1. SrO4Br2 (Ccce): r2SCAN+D3(BJ) volume 16.9 Å³ per atom